crystal; case; theory; remark; result
pristine (110) face of RuAl; ordered monolayer of the carboxylic acid C12H25NO2 (R-COOH → RCOO* + ½ H2, R = 11-aminoundecyl), 1-molecule cell, 3.99 molecules/nm²; BEEF-vdW on rev-vdW-DF2 geometries; "not checked against measurements; r2SCAN+rVV10's magnetism here may be an artefact"; "reaction energy per molecule relative to the uncoated surface and gas-phase molecules (negative = favorable) -1.94 eV; bare-substrate work function 4.90 eV"
Ga–N bond cleavage in Ga(NH₂)₂(NH₃)-NHGa(NH₂)₂(NH₃) (a cluster model of GaN) by H₃PO₄ in aqueous solution; 3 additional explicit water molecules, 1 M etchant, pathway in which the metal first binds the incoming group; ωB97M-V/SMD//B3LYP-D4; "this method missed its lab check; includes the metal's uptake of water; the metal may hold too few waters; forms with a further bridge, which can be much lower, were left out"; "electronic energy of the reactant complex relative to the isolated reactants -360.3 kJ/mol; TS1 electronic energy relative to the free reactants (Ga-O bond forms) -343.8 kJ/mol; electronic energy, with respect to the isolated reactants, of the intermediate with the bond unbroken and a new group other than H2O bound to the metal centre -392.5 kJ/mol; electronic energy of the second saddle point (Ga-N breaking) relative to the separated-reactant asymptote -344.5 kJ/mol; electronic energy of the exit-channel complex relative to the separated-reactant asymptote -393.7 kJ/mol"